First-principles data

1. RbInW2O8 (space group P-3m1, trigonal), Ta substitutional on W, substitution level 1/6: DFT-HSE06 theoretical widest gap near the Fermi level 4.825 eV, theoretical gap between filled and empty levels 1.520 eV, net spin moment of the cell 1 μB, largest spin moment on one atom 0.662 μB
2. Sc4Ru3Ga (space group R-3m, rhombohedral), (10-10) slab, film 6.5 angstroms in thickness: DFT-r2SCAN surface energy 2.03 J/m²
3. Sr2MgSn (space group Fm-3m), (110) surface, 14.2 Å film: r²SCAN+D3(BJ)-ATM work function 3.12 eV
4. InGa2TeSe2 (space group Cm): r²SCAN+D3(BJ) mean spacing of the layers 8.368 Å
5. ScNi4Cu (space group F-43m, cubic), neutral vacant Sc site, 24-atom host supercell, chemical potentials taken from the elemental phases: DFT-PBEsol formation energy 5.08 eV
6. Cs2KInBr4 (space group I4/mmm, tetragonal): PET-OMAD-S (machine-learned potential) shear modulus (Hill average) 5.81 GPa, Young's modulus (Hill average) 15.38 GPa, elastic constant C11 34.19 GPa, elastic constant C12 4.76 GPa, elastic constant C13 4.73 GPa, elastic constant C33 33.80 GPa
7. Li2PdBr6 (space group P-31m, trigonal), neutral interstitial H, 27 atoms per supercell: r²SCAN+D3(BJ) largest shift of a host atom 0.509 Å
8. C3NH5Br (space group P-1, triclinic), isolated sheet, 1 ML: r²SCAN+D3(BJ) ionization potential 7.09 eV
9. Ti2Sn (space group P6_3/mmc, hexagonal), Er substitutional on Sn, dopant: Er, 25%: DFT-HSE06 spin polarisation near the Fermi level -14.38 %, net spin moment of the cell 3.561 μB, largest spin moment on one atom 3.163 μB
10. FePt2Sn4 (space group P-1), Ru substituting for Fe, 1 in 4: DFT-r2SCAN lattice constant a 4.282 Å, lattice constant b 4.300 Å, lattice constant c 9.523 Å, mean distance from the doped site to its 8 nearest neighbours 2.728 Å, change in volume per atom 0.186 %
11. Pt7Ag4 (space group C2/m, monoclinic): PET-OMAD-S (machine-learned potential) volume 15.5 Å³ per atom
12. SrLaAgSe3 (space group P2_1/m, monoclinic), (100) slab, film 15.3 angstroms in thickness: DFT-PBEsol surface energy 0.72 J/m²
13. Hf4SnGe (space group P4/mcc, tetragonal), (101) slab, film 6.3 angstroms in thickness: optPBE-vdW (remark: doubtful: it includes the strain energy of another functional's geometry) surface energy 1.75 J/m²
14. Al2VO5 (space group Cmcm, orthorhombic), (001) slab, film 14.3 angstroms in thickness: vdW-DF-cx work function 5.09 eV
15. HfCu4Zn4 (space group I4/mmm), Li substituting for Zn, 1 in 12: DFT-r2SCAN density of states within about 0.4 eV of the Fermi level 0.302 states/eV per atom
16. CaMg5Zn2 (space group Immm, orthorhombic): PET-OMat-S (machine-learned potential) (remark: doubtful: it relaxed to a cell whose proportions differ from the given one's by over 8%) shear modulus (Hill average) 17.49 GPa, Young's modulus (Hill average) 44.81 GPa, highest zone-centre vibration of the computed cell 254.9 cm⁻¹, Poisson's ratio (Hill average) 0.281, longitudinal speed of sound in a polycrystal 4.663 km/s, transverse speed of sound in a polycrystal 2.574 km/s
17. CaZnSi (space group P63/mmc), Cu substituting for Zn, 1 in 8: BEEF-vdW density of states within about 0.4 eV of the Fermi level 0.219 states/eV per atom
18. SrNiO3 (space group P6_3mc, hexagonal), (10-10) slab, film 4.6 angstroms in thickness: SOGGA ionization potential 3.66 eV
19. Fe6Co (space group R-3m): PET-OMat-S (machine-learned potential) volume 11.5 Å³ per atom
20. TiTaW2 (space group F-43m, cubic), neutral interstitial O, 32 atoms per supercell: HISS density of states within about 0.4 eV of the Fermi level 0.715 states/eV per atom
21. BaBiBO4 (space group P-1, triclinic), neutral vacant B site, 28-atom host supercell, chemical potentials taken from the elemental phases: PBEsol+D3(BJ) (remark: doubtful: it includes the strain energy of another functional's geometry) formation energy 9.21 eV
22. GaAl4P2Sb3 (space group Cm, monoclinic): DFT-PBEsol (remark: without LO-TO splitting) highest zone-center phonon frequency 407 cm⁻¹
23. Sc5SeS4 (space group R-3m): DFT-r2SCAN density of states within about 0.4 eV of the Fermi level 0.547 states/eV per atom
24. Sn2PtS5Se (space group Cm, monoclinic): rVV10 lowest optical phonon at the zone centre (negative if imaginary) 61.04 cm⁻¹
25. MgHg2ZnS4 (space group P3m1, trigonal): r²SCAN+rVV10 formation energy -0.78 eV per atom
26. BaMg3 (space group P6_3/mmc, hexagonal), (0001) slab, film 5.4 angstroms in thickness: SCAN+rVV10 (remark: doubtful: it includes the strain energy of another functional's geometry) surface energy 0.56 J/m²
27. GaAl3N3P (space group Amm2, orthorhombic), neutral vacant P site, 64-atom host supercell, chemical potentials taken from the elemental phases: DFT (LDA) (remark: doubtful: it includes the strain energy of another functional's geometry) formation energy 0.32 eV
28. Ge3Se2Te (space group P3m1, trigonal), S substitutional on Se (site 2 of 2), substitution level 1/8: r²SCAN+rVV10 theoretical widest gap near the Fermi level 0.530 eV, theoretical gap between filled and empty levels 0.530 eV
29. ZrTiV2N4 (space group R-3m, rhombohedral), P substitutional on N (next to 3 Ti and 3 Zr), dopant: P, 12.5%: OFR2 density of states within about 0.4 eV of the Fermi level 0.638 states/eV per atom
30. In3Ga4AlAs8 (space group Amm2), neutral Ga vacancy, 32-atom cell, from the pure elements: DFT-PBEsol formation energy 3.04 eV
31. Ti3MoSi4 (space group Pmmm, orthorhombic), W substitutional on Mo, substitution level 1/4: DFT-PBEsol density of states within about 0.4 eV of the Fermi level 0.619 states/eV per atom
32. Pt3ZrTeSe7 (space group P3m1): rVV10 density of states within about 0.4 eV of the Fermi level 0.324 states/eV per atom